Simulation summary

With GGA-PBE, we obtain for a neutral vacancy on the Fe sublattice (V_Fe) in B2 TiFe (32-atom cell, Ti-rich) an E_form of 0.83 eV.
With LDA, we obtain for a neutral vacancy on the B sublattice (V_B) (4-fold site) in B2NP (P3m1, no. 156) (36-atom cell, from the pure elements) (remark: doubtful: it includes the strain energy of another functional's geometry) an E_form of 0.81 eV.